Computed values

SrZnOTe (No. 36) was studied in DFT (PBEsol), where its volume equals 23.1 Å³ per atom.
ordered Sn0.5Si0.5O2 (No. 9) was studied in MACE-MPA-0+D3(BJ) (machine-learned potential), where its volume equals 16.2 Å³ per atom.
HfTiMoNi (P4mm) was studied in PET-OMat-S (machine-learned potential), where its volume equals 16.0 Å³ per atom.
Within SevenNet-0 (machine-learned potential), BaNi3P2 (No. 12) is found to have a volume of 17.1 Å³ per atom.
Within rev-vdW-DF2, SnPtTe3S (No. 1) is found to have a volume of 27.0 Å³ per atom.
Within HSE06 hybrid DFT, ordered Ba2PdTe0.75S0.25 (No. 12) is found to have a volume of 38.6 Å³ per atom.
Within r2SCAN meta-GGA, TiAg2 (No. 191) is found to have a volume of 16.9 Å³ per atom.
Within DFT (PBEsol), TaNbC2 (R3m) is found to have a volume of 11.2 Å³ per atom.